Calculated properties

Formula  Symmetry  Theory  Magnetic moment per atom [μB/atom]
Ta2VN3  P-62m, hexagonal  DFT (r2SCAN)  0.0
Mg2ZnN2  I4/mmm, tetragonal  DFT (r2SCAN)  0.0
RbBiF4  Ama2, orthorhombic  DFT (r2SCAN)  0.0
KNbN2  I-42d, tetragonal  SCAN  0.0